Calculated properties

According to PBEsol, Sn2Ge4SeTe5 [#1] has a calculated max. energy gap near E_F of 0.240 eV and a calculated E_gap (HOMO-LUMO) of 0.240 eV.

According to r2SCAN+rVV10, Ni_Al in Al2Ag5Au5 [#12] (1 in 6) (remark: doubtful) has a substitution energy E_sub of 0.97 eV.

According to PBEsol, a (010)-oriented surface of BiIn3Te [#11] (7.1 Å film) (remark: doubtful) has a work function φ of 4.02 eV.

According to HSE06, a (10-10)-oriented surface of Pd2Ca6Ge [#189] (13.4 Å film) has a work function φ of 2.81 eV.

At the PBEsol level, Cu_Nb in Nb3Te4 [#176] (1 in 12) shows an electronic DOS in a window of about ±0.4 eV centered on the Fermi energy of 0.445 states/eV per atom.

According to LDA, a (100)-oriented surface of HgS [#31] (3.8 Å film) has a calculated direct gap E_g,dir of 0.948 eV. In experiments on bulk HgS (cinnabar (alpha), P3121), the band gap is 2.1 eV (direct).

At the r2SCAN level, a neutral Sr vacancy (site 1 of 2) in SrAs [P-6m2] (32-atom cell, As-rich) shows a defect formation energy of 1.85 eV.

At the PET-OMat-S (machine-learned potential) level, Hf2RhAu3 [P4mm] shows an elastic stiffness coefficient c44 of 69.94 GPa and a ν (Hill average) of 0.366.